Calculated properties

ZrNiBi [F-43m] / r2SCAN / pressure dependence ∂νi/∂P of the highest-frequency vibration: 3.5 cm-1/GPa / Gruneisen parameter of the highest phonon mode: 2.15 / minimum of −∂ln ωi/∂ln V over modes with ωi ≥ 50 cm-1: 2.0 / B0: 114 GPa
Zr₅AgSb₃ [P6₃/mcm] / r2SCAN / pressure dependence ∂νi/∂P of the highest-frequency vibration: 3.5 cm-1/GPa / Gruneisen parameter of the highest phonon mode: 1.64 / minimum of −∂ln ωi/∂ln V over modes with ωi ≥ 50 cm-1: 0.6 / B0: 121 GPa
Zn₃TeS₂ [Cc] / r2SCAN / pressure dependence ∂νi/∂P of the highest-frequency vibration: 7.7 cm-1/GPa / Gruneisen parameter of the highest phonon mode: 1.63 / minimum of −∂ln ωi/∂ln V over modes with ωi ≥ 50 cm-1: -1.0 / B0: 66 GPa
ScCo3C [Pm-3m] / r2SCAN / pressure dependence ∂νi/∂P of the highest-frequency vibration: 6.0 cm-1/GPa / Gruneisen parameter of the highest phonon mode: 1.74 / minimum of −∂ln ωi/∂ln V over modes with ωi ≥ 50 cm-1: -0.1 / B0: 180 GPa
Zr3TaC4 [Cmmm] / r2SCAN / pressure dependence ∂νi/∂P of the highest-frequency vibration: 3.0 cm-1/GPa / Gruneisen parameter of the highest phonon mode: 1.09 / minimum of −∂ln ωi/∂ln V over modes with ωi ≥ 50 cm-1: 1.09 / B0: 257 GPa
Ti₃NbN₄ [Pm-3m] / r2SCAN / pressure dependence ∂νi/∂P of the highest-frequency vibration: 3.9 cm-1/GPa / Gruneisen parameter of the highest phonon mode: 2.04 / minimum of −∂ln ωi/∂ln V over modes with ωi ≥ 50 cm-1: 1.12 / B0: 303 GPa
Mg₄In₂N [I4₁/amd] / r2SCAN / pressure dependence ∂νi/∂P of the highest-frequency vibration: 7.7 cm-1/GPa / Gruneisen parameter of the highest phonon mode: 0.97 / minimum of −∂ln ωi/∂ln V over modes with ωi ≥ 50 cm-1: 0.83 / B0: 66 GPa
NiAu2F8 [P21/c] / r2SCAN+U / pressure dependence ∂νi/∂P of the highest-frequency vibration: 3.5 cm-1/GPa / Gruneisen parameter of the highest phonon mode: 0.14 / minimum of −∂ln ωi/∂ln V over modes with ωi ≥ 50 cm-1: 0.06 / B0: 26 GPa